[TPSS] Ir6NbTa [P-6m2], biaxial ε∥ = +3%, (0001) plane: mean density of states in a window of roughly ±0.2 eV centred on EF = 0.412 states/eV per atom
[PBEsol] Co3PtNb2 [R-3m] (remark: doubtful: the average over energy may be far from the value at the Fermi level itself, and can even change the other way): mean density of states in a window of roughly ±0.2 eV centred on EF = 1.489 states/eV per atom
[HSE12] PbCo [C2/m], same cell size and shape as CoSn: mean density of states in a window of roughly ±0.2 eV centred on EF = 0.328 states/eV per atom
[PBEsol] Mg4Ag3Ge [R-3m]: mean density of states in a window of roughly ±0.2 eV centred on EF = 0.288 states/eV per atom
[PBEsol] Cu4AuU [F-43m]: mean density of states in a window of roughly ±0.2 eV centred on EF = 1.800 states/eV per atom, spin polarisation of the electronic states near the Fermi level = 81.08 %
[optB88-vdW] Ag3Sr [Pmmn]: mean density of states in a window of roughly ±0.2 eV centred on EF = 0.374 states/eV per atom
[LDA] GaCu2Fe [P4/mmm], same cell size and shape as FeNi2Ga: mean density of states in a window of roughly ±0.2 eV centred on EF = 0.383 states/eV per atom, mean Fermi velocity ⟨vF⟩ = 3.602 10⁵ m/s, spin polarisation of the electronic states near the Fermi level = -36.90 %, highest spin moment of any atom = 1.550 μB, orbital magnetic moment of the most magnetic element = 0.031 μB
[PBEsol] FePt2Co [Pmmm]: mean density of states in a window of roughly ±0.2 eV centred on EF = 1.026 states/eV per atom, mean Fermi velocity ⟨vF⟩ = 3.056 10⁵ m/s, spin polarisation of the electronic states near the Fermi level = -60.10 %, shear modulus (VRH average) = 108.3 GPa, Young's modulus (Voigt–Reuss–Hill average) = 282.4 GPa, highest spin moment of any atom = 2.918 μB